First-principles data

According to DFT-PBEsol, a neutral Ge-on-Fe antisite defect (Ge_Fe) in Mg2FeRh4Ge in P4/mmm, no. 123 (cell size N_atoms = 32) has an electronic density of states near the Fermi level (within about 0.4 eV) of 0.371 states/eV per atom, a spin polarization around the Fermi energy of -32.73 %, a total spin moment ms of the cell of 13.68 Bohr magnetons and a maximum spin magnetic moment on a single atom of 3.338 Bohr magnetons.
According to DFT (LDA), Y replacing Sc (Y_Sc) in ScPdSi in P31m, no. 157 (1/9 substitution) has an electronic density of states near the Fermi level (within about 0.4 eV) of 0.548 states/eV per atom.
According to DFT-PBEsol, a neutral Sc vacancy (V_Sc) in YScTe in P4/nmm, no. 129 (cell size N_atoms = 24) has an electronic density of states near the Fermi level (within about 0.4 eV) of 0.821 states/eV per atom.
At the LAK level, Y2Pd2Si in C2/m, no. 12 shows an electronic density of states near the Fermi level (within about 0.4 eV) of 0.570 states/eV per atom.
At the vdW-DF-C09 level, Co replacing Mo (Co_Mo) in Mo3Al2C in P4132, no. 213 (1/12 substitution) shows an electronic density of states near the Fermi level (within about 0.4 eV) of 0.640 states/eV per atom.
According to WC, Ge replacing Ti (Ge_Ti) in L12 TiCo3 (dopant: Ge, 25%) has an electronic density of states near the Fermi level (within about 0.4 eV) of 1.350 states/eV per atom, a spin polarization around the Fermi energy of -43.34 %, a total spin moment ms of the cell of 9.937 Bohr magnetons and a maximum spin magnetic moment on a single atom of 0.953 Bohr magnetons.
At the vdW-DF3-opt2 level, ZrMoSi in Pnma, no. 62 shows an electronic density of states near the Fermi level (within about 0.4 eV) of 0.479 states/eV per atom.
According to DFT-PBEsol, a neutral Se-on-As antisite defect (Se_As) in Y4AsPSe2 in P2/m, no. 10 (cell size N_atoms = 32) has an electronic density of states near the Fermi level (within about 0.4 eV) of 0.328 states/eV per atom.
According to DFT-PBEsol, Pt replacing Ir (Pt_Ir) in Ta2NbIr in P42/mmc, no. 131 (1/8 substitution) has an electronic density of states near the Fermi level (within about 0.4 eV) of 0.679 states/eV per atom.
According to DFT (r2SCAN), Au replacing Pd (Au_Pd) (site 3 of 3) in Pt3Pd5 in R-3m, no. 166 (1/20 substitution) has an electronic density of states near the Fermi level (within about 0.4 eV) of 1.532 states/eV per atom.
At the TASK level, Zr2TaWC4 in P2/m, no. 10 shows an electronic density of states near the Fermi level (within about 0.4 eV) of 0.272 states/eV per atom.
According to r²SCAN+D3(BJ), Hf2TiSnS4Se4 in C2/m, no. 12 has an electronic density of states near the Fermi level (within about 0.4 eV) of 0.147 states/eV per atom and an E_mix (ref. HfTiS2Se2 and HfSnS2Se2, both P2/m) of 21.65 meV/atom.
According to HSEsol, MgCo6GaC2 in Fm-3m has an electronic density of states near the Fermi level (within about 0.4 eV) of 0.264 states/eV per atom, a spin polarization around the Fermi energy of 2.60 % and a maximum spin magnetic moment on a single atom of 1.308 Bohr magnetons.
According to DFT (r2SCAN), Li replacing Si (Li_Si) in Mn5Si3-type Y5Si3 (1/12 substitution) has an electronic density of states near the Fermi level (within about 0.4 eV) of 0.665 states/eV per atom.
According to r²SCAN+D3(BJ), a neutral Sn vacancy (V_Sn) (site 2 of 2) in TaSn4Se10 in P-3m1, no. 164 (cell size N_atoms = 45) (remark: doubtful: the cells may differ in a second way, such as a distortion that only some of them made, so their differences needn't come from the stated change) has an electronic density of states near the Fermi level (within about 0.4 eV) of 0.167 states/eV per atom.
According to hybrid DFT (HSE06), Mn5Te6 in R-3, no. 148 (remark: doubtful: it relaxed to a cell whose proportions differ from the given one's by over 8%) has an electronic density of states near the Fermi level (within about 0.4 eV) of 0.350 states/eV per atom, a spin polarization around the Fermi energy of 98.47 % and a maximum spin magnetic moment on a single atom of 4.628 Bohr magnetons.